DFT results

When Hf2Nb2WC5 [R3m] (R3m order with 10% unlike pairs) is calculated with r²SCAN, the V/N is 11.5 A^3/atom.
When Hf$_2$CSe MAX phase is calculated with PET-MAD-S 1.6 (machine-learned potential), the lowest ω$_{opt}$(Γ) (< 0 if imaginary) is 70.05 cm-1.